{"formula": "pristine Mo(110)", "case": "Si atom (bonded to O and 3 C) of intact adsorbed SiMe3(OEt), surface concentration Γ = 0.89 nm⁻²", "xc": "PBEsol ΔSCF on r2SCAN+rVV10 geometries", "remark": "not checked against measurements; the hole is probably overscreened in this small cell", "core-level Si 2p3/2 binding-energy shift (relative to Si bonded to O and 3 C in gaseous SiMe3(OEt), after adding the adsorbate-free surface's work function) [eV]": 0.04}
{"formula": "surface of dried amorphous SiO2, with exposed Si atoms under strain and 1.4 free OH per square nanometre", "case": "Si atom (in Cl3Si; bonded to 3 Cl, and to O of the surface) of reacted SiHCl3 (split into Cl3Si (on O) and H (on Si)), surface concentration Γ = 0.69 nm⁻²", "xc": "HSE06 ΔSCF on r2SCAN+rVV10 geometries", "remark": "not checked against measurements; one small patch, and a learned potential made the glass; the surface is metastable, as it has a lower form; other products may be lower", "Si 2p3/2 CLS (ref. Si bonded to H and 3 Cl in SiHCl3 gas) [eV]": -0.20}
{"formula": "pristine Ir(111)", "case": "Si atom (in SiH; bonded to H, and to 3 Ir of the surface) of reacted SiH2I2 (split into SiH (on Ir), H (on Ir) and 2 × I (on Ir)), surface concentration Γ = 0.98 nm⁻²", "xc": "PBEsol ΔSCF on r2SCAN+rVV10 geometries", "remark": "not checked against measurements; other products may be lower", "chemical shift of the silicon 2p3/2 binding energy relative to Si with 2 H and 2 I neighbours in SiH2I2 vapour, with the surface's pre-adsorption work function added [eV]": -2.63}
{"formula": "clean α-Al2O3(0001) slab", "case": "Si atom (in SiH3; bonded to 3 H, and to O of the surface) of reacted SiH4 (split into SiH3 (on Al and O) and H (on Al)), surface concentration Γ = 0.73 nm⁻²", "xc": "HSE06 ΔSCF on r2SCAN+rVV10 geometries", "remark": "not checked against measurements; other products may be lower", "Si 2p3/2 XPS peak shift in binding energy, referenced to Si with 4 bonded H neighbours in SiH4 vapour [eV]": 0.03}
{"formula": "pristine Ru(0001)", "case": "Si atom (in C4H11OSi; bonded to O and 2 C, and to 2 Ru of the surface) of reacted SiMe3(OEt) (split into C4H11OSi (on Ru) and CH3 (on Ru)), surface concentration Γ = 0.99 nm⁻²", "xc": "r2SCAN ΔSCF on r2SCAN+rVV10 geometries", "remark": "not checked against measurements; other products may be lower", "core-level Si 2p3/2 binding-energy shift (relative to Si bonded to O and 3 C in gaseous SiMe3(OEt), after adding the adsorbate-free surface's work function) [eV]": -1.33, "initial-state part of the Si 2p3/2 shift (relative to Si bonded to O and 3 C in gaseous SiMe3(OEt), after adding the adsorbate-free surface's work function) [eV]": 1.42, "final-state (screening) part of the Si 2p3/2 shift (relative to Si bonded to O and 3 C in gaseous SiMe3(OEt), after adding the adsorbate-free surface's work function) [eV]": -2.75}
{"formula": "bare (100)-oriented silicon surface with asymmetric dimers in a primitive (2×2) pattern", "case": "Si atom (bonded to 3 H and N; one of 3 alike) of intact adsorbed trisilylamine, surface concentration Γ = 0.85 nm⁻²", "xc": "r2SCAN ΔSCF on r2SCAN+rVV10 geometries", "remark": "not checked against measurements; at best metastable, as a reacted form is lower", "Si 2p3/2 XPS chemical shift vs. the Si atom bonded to 3 H and N in the free SiH3(NSi2H6) molecule [eV]": -0.47, "initial-state part of the Si 2p3/2 shift (relative to Si bonded to 3 H and N in gaseous SiH3(NSi2H6)) [eV]": 1.49, "final-state (screening) part of the Si 2p3/2 shift (relative to Si bonded to 3 H and N in gaseous SiH3(NSi2H6)) [eV]": -1.96}
{"formula": "β-Si3N4(0001) slab terminated by 6.0 NH2 and 6.0 NH per square nanometer of surface", "case": "Si atom (in C4H12NSi; bonded to 2 H and N, and to N of the surface) of the adsorbed product of the step N-H* + SiH2(NEt2)2 → N-SiH2(NEt2)* + HNEt2, surface concentration Γ = 0.67 nm⁻²", "xc": "PBEsol ΔSCF on r2SCAN+rVV10 geometries", "remark": "not checked against measurements; the product may have lower forms", "core-level Si 2p3/2 binding-energy shift (relative to Si bonded to 2 H and 2 N in gaseous SiH2(NEt2)2) [eV]": -1.13}
{"formula": "amorphous InGaZnO4 with 6.9 OH per nm²", "case": "Si atom (in ClH2Si; bonded to 2 H and Cl, and to O of the surface) of reacted SiH2Cl2 (split into ClH2Si (on O) and Cl (on Ga)), coverage 0.86 per nm²", "xc": "PBEsol ΔSCF on r2SCAN+rVV10 geometries", "remark": "not checked against measurements; one small patch, and a learned potential made the glass; the surface is metastable, as it has a lower form; other products may be lower", "Si 2p3/2 core-level shift relative to Si bonded to 2 H and 2 Cl in gas-phase SiH2Cl2 [eV]": -2.12}